According to PET-MAD-S 1.6 (machine-learned potential), NbVN2 (space group P3m1) has a shear modulus (Hill average) of 38.02 GPa, a Young's modulus (Hill average) of 108.0 GPa, an elastic constant C11 of 274.6 GPa, an elastic constant C12 of 190.7 GPa, an elastic constant C13 of 192.3 GPa and an elastic constant C33 of 345.4 GPa.

At the LDA (VWN) level, CdI2-type iron(II) bromide shows a density of states within about 0.2 eV of the Fermi level of 1.016 states/eV per atom, a mean Fermi velocity of 1.095 10⁵ m/s, a spin polarisation near the Fermi level of -100 % and a largest spin moment on one atom of 3.451 μB. Experimentally, it has an ordered moment of 4.2 μB (for Fe, 4.2 K).